| Crystal | Space group | Method | Magnetic moment [μB/atom] |
|---|---|---|---|
| AgI6ScTl2 | Fm-3m, No. 225 | DFT-r2SCAN | 0.0 |
| Co7Ni | P-6m2, No. 187 | DFT-r2SCAN | 1.6 |
| Eu2PdRh | Fm-3m, No. 225 | DFT-r2SCAN | 0.0 |
| RbMoReAs2 | Amm2 | DFT-r2SCAN | 0.0 |
| B3Fe7 | P6_3mc, No. 186 | DFT-PBE | 1.3 |
| I4K2Mg | P2_1, No. 4 | r2SCAN+rVV10 | 0.0 |
| cobalt fluoride (CoF2) | P-3m1, No. 164 | r2SCAN+rVV10 | 0.5 |
| NaAgBa2O4 | P4/mmm | DFT-r2SCAN | 0.0 |
| Eu3Cu2P2N | R-3m | DFT-r2SCAN | 2.5 |
| Al2Br6ClLi | P2_1, No. 4 | r2SCAN+rVV10 | 0.0 |
| Cs2Ta4O11 | P3m1 | DFT-r2SCAN | 0.0 |
| NaMn2O4 | Pnma | DFT-r2SCAN | 0.0 |